PbGe3Se4 (space group Pm) / DFT-LDA / hole mass (harmonic mean over directions): 0.421 m_e
MoS2, sheet, +1% uniaxial strain along a shortest lattice vector / DFT (PBE) / hole mass (harmonic mean over directions): 2.808 m_e / energy relative to the unstrained cell: 0.999 meV/atom / uniaxial stress, positive in tension: 1.191 N/m
Ge2SbGaS5 (space group P3m1) / DFT-LDA (remark: doubtful: the gap is so narrow that the bands may be inverted) / hole mass (harmonic mean over directions): 0.632 m_e
ordered PbS0.25Se0.5Te0.25 (space group C2/m), +2% [010] uniaxial strain / DFT (PBE) (remark: doubtful: the gap is so narrow that the bands may be inverted) / hole mass (harmonic mean over directions): 0.119 m_e
strontium magnesium tungstate (space group I4/m) / DFT-LDA (remark: doubtful) / hole mass (harmonic mean over directions): 1.918 m_e
KAu3S2 (space group C2/m), +1.5% [001] uniaxial strain / DFT (PBE) (remark: doubtful: it relaxed to a cell whose proportions differ from the given one's by over 8%) / hole mass (harmonic mean over directions): 2.057 m_e / energy relative to the unstrained cell: 0.179 meV/atom / uniaxial stress, positive in tension: 0.142 GPa
Ba2TiSnO6 (space group Amm2) / DFT (PBEsol) (remark: doubtful) / hole mass (harmonic mean over directions): 1.072 m_e
HgF2 (space group Fm-3m), at 2.5 GPa / PBEsol+SOC / hole mass (harmonic mean over directions): 2.128 m_e
ordered Mg0.25Cd0.25Zn0.5O (space group P3m1), under biaxial strain of +2.25% in the (0001) plane, other dimensions fixed / DFT (PBE) (remark: doubtful: the gap is so narrow that the bands may be inverted) / hole mass (harmonic mean over directions): 0.464 m_e
Ba3ZrTi2O9 (space group Amm2), +1% isotropic strain within the (001) plane / r2SCAN meta-GGA (remark: doubtful) / hole mass (harmonic mean over directions): 1.468 m_e
K2NiF4-type distrontium stannate (space group I4/mmm), -2% isotropic strain within the (100) plane / DFT (PBEsol) / hole mass (harmonic mean over directions): 1.316 m_e / energy relative to the unstrained cell: 11.30 meV/atom / mean in-plane stress, positive in tension: -6.215 GPa
YScSi2O7 (space group C2), +0.8% isotropic strain within the (100) plane / DFT (PBEsol) / hole mass (harmonic mean over directions): 2.672 m_e / energy relative to the unstrained cell: 0.859 meV/atom / mean in-plane stress, positive in tension: 1.580 GPa
lutetium disilicate (space group C2/m) / r2SCAN meta-GGA / hole mass (harmonic mean over directions): 2.701 m_e
GeSiN2O (space group P21), under biaxial strain of +3% in the (100) plane, other dimensions fixed / DFT (PBEsol) / hole mass (harmonic mean over directions): 3.709 m_e
disodium disilicate (space group Ccc2), under biaxial strain of +1% in the (001) plane, other dimensions fixed / r2SCAN meta-GGA (remark: doubtful) / hole mass (harmonic mean over directions): 3.891 m_e
GaAl2P3 (space group P3m1), under biaxial strain of -2.4% in the (0001) plane, other dimensions fixed / PBEsol+D3 / hole mass (harmonic mean over directions): 0.301 m_e
ordered PbHf0.5Ti0.5O3 (space group Fm-3m) / DFT (PBE) / hole mass (harmonic mean over directions): 0.453 m_e
Cd3SnS2Se2 (space group P3m1) / SCAN (remark: doubtful) / hole mass (harmonic mean over directions): 0.436 m_e
2H delafossite YCuO2, pressure: 3 GPa / DFT-LDA (remark: doubtful) / hole mass (harmonic mean over directions): 1.886 m_e
La4HfZr2O12 (space group R-3), +1% uniaxial strain along [11-20] / DFT (PBE) / hole mass (harmonic mean over directions): 1.103 m_e
arsenic(V) fluoride (space group P63/mmc) / rev-vdW-DF2 (remark: doubtful) / hole mass (harmonic mean over directions): 8.920 m_e
BiAlO3 (space group R3m) / DFT (PBE) / hole mass (harmonic mean over directions): 1.270 m_e
MgAl2TiO6 (space group R-3) / revPBE / hole mass (harmonic mean over directions): 0.949 m_e
ordered Ga0.5Al0.5Sb (space group Cm), +2.4% [100] uniaxial strain / DFT (PBE) / hole mass (harmonic mean over directions): 0.102 m_e
ordered Ge0.1875Si0.8125 (space group Cm) / AM05 / hole mass (harmonic mean over directions): 0.174 m_e
B3NP2 (space group Imm2) / DFT-LDA / hole mass (harmonic mean over directions): 0.295 m_e
PbTi2SnO6 (space group P4/mmm), pressure: 6 GPa / TPSS / hole mass (harmonic mean over directions): 0.369 m_e
β-Si3N4 (space group P63/m), +1% biaxial strain in the (10-10) plane / DFT (PBE) / hole mass (harmonic mean over directions): 0.996 m_e / energy relative to the unstrained cell: 2.940 meV/atom / mean in-plane stress, positive in tension: 4.342 GPa
ordered Ga0.5Al0.5P (space group P3m1), +1.6% [0001] uniaxial strain / BLYP / hole mass (harmonic mean over directions): 0.263 m_e
LiLu4ScS8 (space group F-43m) / LAK / hole mass (harmonic mean over directions): 0.789 m_e
trigermanium tetranitride (space group P31c), +1.5% isotropic strain within the (0001) plane / DFT (PBE) (remark: doubtful) / hole mass (harmonic mean over directions): 1.329 m_e
ordered Zr0.75Ti0.25S2, 2D sheet, cell parameters taken from HfZr3S8 / DFT (PBE) / hole mass (harmonic mean over directions): 0.243 m_e